Computed values

With PBE+U, we obtain for FeInO₄Ti (Imma) a maximum local spin moment of 3.740 μB.